First-principles data

With PBEsol, we obtain for ordered AlP0.5Sb0.5 [R3m, rhombohedral] (-2% equibiaxial strain in (0001)) a volume of 23.9 Å³/atom. Calculations on CdZnSSe [Pmc21] (+2.4% uniaxial strain along [010]) with Stillinger-Weber (force field) yield a volume of 24.0 Å³/atom.